Sr3Ag3Sn (C2/m) by DFT (r2SCAN) → cell volume per atom 31.3 Å³ per atom
BaCu3S3 (Pm-3n) by DFT (r2SCAN) → cell volume per atom 19.3 Å³ per atom